{"formula": "In2ZrI6", "sg": "R-3", "case": "two-dimensional crystal, 2 layers thick", "xc": "rVV10", "electron affinity χ [eV]": 4.3}
{"formula": "Cu2SnCl6", "sg": "R-3", "case": "two-dimensional crystal, 1 monolayer", "xc": "DFT (LDA)", "electron affinity χ [eV]": 5.3}
{"formula": "Y2CF2", "case": "(11-20) film, about 7 Å thick (on the ordered crystal's own axes)", "xc": "HSEsol", "electron affinity χ [eV]": 1.5}
{"formula": "Pb2SnSe3", "sg": "Cmmm", "case": "(100) surface, 9.1 Å film", "xc": "HISS", "electron affinity χ [eV]": 3.6}